Simulation summary

Al3Ni (Pnma), 0.2 at.% excess Ni; PBEsol + transition-state theory with r2SCAN vibrations (remark: the same calculation in r2SCAN missed its lab check on diffusion in compounds; leaves out a mechanism that could be faster; a lower path may exist); diffusion activation energy Q of Ni along [100] for net transport, not tracer diffusion, at 300 °C: 1.72 eV; log10 D_Ni (cm²/s) at 100 °C, ∥ a, net transport, not tracer: -26.1; log10 D_Ni (cm²/s) at 300 °C, ∥ a, net transport, not tracer: -18.0; log10 D_Ni (cm²/s) at 400 °C, ∥ a, net transport, not tracer: -15.7
nickel silicide (Ni2Si) (#62), exactly stoichiometric; PBEsol + transition-state theory with r2SCAN vibrations (remark: the same calculation in r2SCAN missed its lab check on diffusion in compounds; a lower path may exist); local Arrhenius slope −k_B ∂ln D/∂(1/T) at 300 °C for net-transport, non-tracer D of Ni along c: 2.01 eV; base-10 logarithm of the net-transport diffusion coefficient of nickel along [001], as distinct from its tracer value, in cm²/s at 100 °C: -29.1; base-10 logarithm of the net-transport diffusion coefficient of nickel along [001], as distinct from its tracer value, in cm²/s at 300 °C: -19.6; base-10 logarithm of the net-transport diffusion coefficient of nickel along [001], as distinct from its tracer value, in cm²/s at 400 °C: -17.0